crystal & space group & theory & result \\
\hline
Pt$_{12}$In$_3$Ge & P4/mmm, #123 & DFT-r2SCAN & volume 15.9 Å³/atom \\
Rb$_2$TiF$_8$ & C2/m, #12 & DFT-r2SCAN & hole mass (along a) 7.7 m_e; hole mass (along b) 8.5 m_e; hole mass (normal to the ab plane) 43 m_e \\